Computed values

Sc4RhSn4 [C2/m] / r²SCAN / bulk modulus 85 GPa
V2Ag6C(0001) surface [No. 166] / r²SCAN / surface energy 0.9 J/m2
ordered Hf0.5Zr1.5Fe3Al [No. 160] / r²SCAN / volume 15 Å³/atom
Ta36AuSi17C18 [No. 187] / r²SCAN / magnetic moment 0.0 μB/atom